According to r2SCAN+rVV10, P4/mbm Hf3Si2(110) on Pnma MoO3(100) has a shortest distance across of 2.02 Å and an interface dipole of -2.32 eV.